Computed values

Ca2Pt7ZnP3 (I-4m2, #119)
functional: r2SCAN
width of hyperbolic range: 0.00 eV
mean interband ε2 from 800 to 2500 nm: 37